First-principles data

Calculations on NiCo3Fe4 (space group Pmm2) ((010) plane strained biaxially by +1%) with SevenNet-l3i5 (machine-learned potential) yield an E(ε) − E(0) of 2.492 meV per atom and a half-trace of the in-plane stress tensor (compression negative) of 3.594 GPa.

With PET-MAD-S 1.6 (machine-learned potential), we obtain for KAu3S2 (space group C2/m) (+2.25% uniaxial strain along [001], other dimensions held) an E(ε) − E(0) of 1.280 meV per atom and a tension-positive uniaxial stress of 0.648 GPa.